Mg₂Cd₄SeSTe₄ in C2; DFT-HSE06 (remark: doubtful: it includes the strain energy of another functional's geometry); E$_{mix}$ (ref. MgCd$_{2}$SeTe$_{2}$ and MgCd$_{2}$STe$_{2}$, both C2) -0.266 meV/atom